r2SCAN run on N2SbSrZr4 [Cmcm, No. 63] finished: shear elastic modulus = 51 GPa, Young's modulus = 131 GPa
r²SCAN+rVV10 run on Au5BrF36RuSb5 [P-1, No. 2] (remark: the magnetic order is undecided) finished: magnetization M = 0.06 Bohr magnetons per atom
r2SCAN run on O8V2Zn3 [P4332, No. 212], (210) surface plane finished: surface energy σ = 0.84 J m⁻²
r2SCAN run on CdIrO6Sr2 [P21/c, No. 14] finished: density = 7.05 g/cm3, decomposition energy (negative if stable) = -29 meV per atom, energy of cohesion = 4.80 eV/atom
r2SCAN run on LuNZr2 [P-3m1, No. 164] finished: density = 8.13 g/cm3, energy of cohesion = 6.10 eV/atom, electronic DOS g(E_F) = 0.411 per eV per atom
PBEsol run on AlNbTe2 [P-3m1, No. 164] finished: shear elastic modulus = 43 GPa, Young's modulus = 102 GPa
r2SCAN run on Cu3Ir2O24Pt3Ru4 [Immm, No. 71] (remark: the magnetic order is undecided) finished: largest site-resolved magnetic moment = 0.77 Bohr magnetons, μ_0M_s = 0.05 T, magnitude of the spin polarisation P at the Fermi energy = 7 %, energy advantage of parallel spin alignment over the best alternative arrangement = -7 meV per magnetic atom
r²SCAN+U run on Ba9Ca3Fe8La4O30 [P1, No. 1] finished: theoretical smallest valence-to-conduction band separation at the same k-point = 2.88 eV